Q: What does r2SCAN molecular dynamics give for the recoil ejection of TiH from the surface of pristine TiN(100) after an uptake of 5.6 H atoms nm⁻² (outward-normal kick to TiH (4× Ti-N, 1× Ti-H surface bonds, Ti at −2.19 Å relative to the highest atom), 0.71 nm² cell area, 0 K, one trajectory, 8.847 eV recoil)?
A: The Ek of TiH normal to the surface (t = 102.74 fs) is 0.93 eV and the Ek of TiH normal to the surface (t = 131.24 fs) is 0.72 eV.